{"formula": "TiIr2Al", "sg": "Fm-3m", "xc": "AM05", "V/N [Å^3/atom]": 14.0}
{"formula": "HgZn7S4Se4", "sg": "P3m1", "xc": "Stillinger-Weber (force field)", "C44 [GPa]": 29.01, "Voigt-Reuss-Hill Poisson ratio ν_VRH": 0.332, "isotropic aggregate V_P [km/s]": 4.716, "transverse wave speed c_T in a polycrystalline solid [km/s]": 2.368, "elastic Debye temperature θ_D [K]": 282.5}
{"formula": "Mo2CuRh", "sg": "Pmm2", "xc": "vdW-DF2", "DOS within ~0.2 eV of E_F [states/eV per atom]": 0.733, "average electron speed at the Fermi level [10⁵ m/s]": 3.996}
{"formula": "Sr6HfO8", "sg": "Fm-3m", "xc": "HSE06", "calculated lowest direct bandgap [eV]": 5.137}
{"formula": "Mg2AsI", "sg": "R3m", "xc": "r2SCAN", "E_f [eV per atom]": -0.87}
{"formula": "Zr2SiAsTe2", "sg": "P-4m2", "xc": "HSE06+D3(BJ)", "lowest optical-branch frequency at the BZ center (negative for an imaginary mode) [cm-1]": 80.73}
{"formula": "PbZn3Se2Te2", "sg": "Pm", "xc": "HSE06", "ρ_calc [g/cc]": 5.878, "average nearest-neighbor distance [angstrom]": 2.560, "a-axis lattice constant [angstrom]": 7.179, "lattice parameter b [angstrom]": 4.325, "unit-cell edge length c [angstrom]": 8.090, "conventional-cell β [°]": 113.3}
{"formula": "InAl2GaSb4", "sg": "I-4", "xc": "PBEsol", "calculated electronic band gap [eV]": 0.57}
{"formula": "NiO2", "sg": "P6_3mc", "case": "biaxial ε_∥ = +0.75%, (0001) plane", "xc": "rVV10", "remark": "doubtful: it relaxed to a cell whose proportions differ from the given one's by over 8%", "V/N [Å^3/atom]": 10.1}
{"formula": "Nb6CN2", "sg": "P312", "xc": "r2SCAN+SOC", "E_f [eV per atom]": -0.93}
{"formula": "RbAlTe2", "sg": "C2/c", "xc": "LDA", "hole effective mass (harmonic mean over directions) [m₀]": 0.600}
{"formula": "La2AlSi", "sg": "Amm2", "xc": "HSE06", "V/N [Å^3/atom]": 27.5}
{"formula": "La2AgSi", "sg": "Fm-3m", "xc": "PET-OMAD-S (machine-learned potential)", "E_f [eV per atom]": -0.55}
{"formula": "MnCo4Ga3", "sg": "R-3m", "case": "under biaxial strain of -3.6% in the (0001) plane, other dimensions fixed", "xc": "SevenNet-0 (machine-learned potential)", "remark": "without LO-TO splitting", "maximum zone-center phonon frequency (no LO-TO splitting) [cm-1]": 267}
{"formula": "Sc6Sn2C", "sg": "Fm-3m", "xc": "PBEsol", "lowest optical-branch frequency at the BZ center (negative for an imaginary mode) [cm-1]": 104.2, "EPC constant λ": 0.310, "electronic MFP λ_e (T = 300 K) [nm]": 3.747}
{"formula": "Ca4La4IrRu", "sg": "I4/mmm", "xc": "optB88-vdW", "remark": "doubtful: the cell and its end members may not have kept one structure", "excess enthalpy over a mechanical mixture of P4/mmm Ca2La2Ru and P4/mmm Ca2La2Ir [meV per atom]": 5.244}